Computed values

Formula	Symmetry	System	Theory	Result
W2MoSi6	C222, no. 21	+0.5% (001) biaxial strain	DFT (PBE)	maximum distance from Si to its first-shell neighbors 2.712 Å; strain component in the direction normal to (001) -0.326 %
ordered TiSi0.5Ge0.5	Pmmm, no. 47	+1.5% (001) biaxial strain	DFT (PBE)	maximum distance from Si to its first-shell neighbors 2.905 Å; strain component in the direction normal to (001) -2.293 %
MoSi2C3	Imm2, no. 44	-	DFT (PBE)	maximum distance from Si to its first-shell neighbors 1.907 Å
ordered Ge0.5Si0.5O2	Cmmm, no. 65	+0.8% (001) biaxial strain	DFT (PBEsol)	maximum distance from Si to its first-shell neighbors 1.818 Å; strain component in the direction normal to (001) -0.446 %
CePtSi2	Cmcm, no. 63	-1% (100) biaxial strain	DFT (PBE)	maximum distance from Si to its first-shell neighbors 2.438 Å; strain component in the direction normal to (100) 0.938 %
ordered WGe0.25Si1.75	Amm2, no. 38	-	DFT (r2SCAN)	maximum distance from Si to its first-shell neighbors 2.668 Å
Ti2ZrMoSi4	Pm	+1.2% uniaxial strain along [100]	DFT (PBE)	maximum distance from Si to its first-shell neighbors 2.859 Å; average Poisson strain -0.308 %
Pt7PdGeSi7	Pm, no. 6	+1% (001) biaxial strain	DFT (PBEsol)	maximum distance from Si to its first-shell neighbors 2.926 Å; strain component in the direction normal to (001) -0.995 %
orthorhombic tridymite (SiO2)	C2221, no. 20	+3% strain applied along the [010] axis	DFT (PBEsol)	maximum distance from Si to its first-shell neighbors 1.621 Å; average Poisson strain -0.411 %
ZrTiV2Co4Si4	Pm	+2% biaxial strain in the (001) plane	DFT (PBE)	maximum distance from Si to its first-shell neighbors 2.743 Å; strain component in the direction normal to (001) -1.523 %
SnGe2Si3N8	C2/m, no. 12	+2.4% strain applied along the [100] axis	DFT (PBEsol)	maximum distance from Si to its first-shell neighbors 2.004 Å; average Poisson strain -0.448 %
Sn2GeSiO8	Cmm2, no. 35	-1.2% (010) biaxial strain	DFT (PBEsol)	maximum distance from Si to its first-shell neighbors 1.868 Å; strain component in the direction normal to (010) 0.465 %